Calculated properties

At the PBE level, a (010)-oriented surface of SnSi2CGe2 [#44] (thickness t = 3.9 Å) shows an E_surf of 0.69 J/m^2.